Within BEEF-vdW on rev-vdW-DF2 geometries, an ordered monolayer of the amine C12H27N (R-NH2 → RNH2*, R = dodecyl) on bare tetragonal SrTiO3(001), SrO-ended (Γ = 4.95 molecules nm⁻², 3/cell) (remark: not checked against measurements) is found to have a monolayer formation energy per molecule from the uncoated substrate and the vapor (negative values favorable) of -1.29 eV.